Computed values

- dicalcium cuprate [Immm], (001) face: r²SCAN (remark: on (001), nearest to O) energy barrier for NH₃ dissociation from the molecularly adsorbed state (r²SCAN) 0.48 eV, ETS(NH₃ dissociation, r²SCAN) -0.11 eV
- YNi₄Zn₂ [I4/mmm], (112) face: r²SCAN (remark: on (112), N next to Ni and Y, H to Ni) energy barrier for NH₃ dissociation from the molecularly adsorbed state (r²SCAN) 0.99 eV, ETS(NH₃ dissociation, r²SCAN) -0.04 eV, r2SCAN energy of NH₃ fragments coadsorbed on neighboring sites -1.37 eV
- Ga₇Al₉SiAs₁₅ [R3m], (101̄1) face: r²SCAN (remark: on the Ga2Al2SiAs3 side of (10−11), N next to Al, H to Si) energy barrier for NH₃ dissociation from the molecularly adsorbed state (r²SCAN) 0.95 eV, ETS(NH₃ dissociation, r²SCAN) -0.61 eV, r2SCAN energy of NH₃ fragments coadsorbed on neighboring sites -1.25 eV
- HoNi₄Zn [F4̄3m], (111) face: r²SCAN (remark: on the Ni side of (111), nearest to Ni) energy barrier for NH₃ dissociation from the molecularly adsorbed state (r²SCAN) 0.78 eV, ETS(NH₃ dissociation, r²SCAN) -0.25 eV, r2SCAN energy of NH₃ fragments coadsorbed on neighboring sites -1.67 eV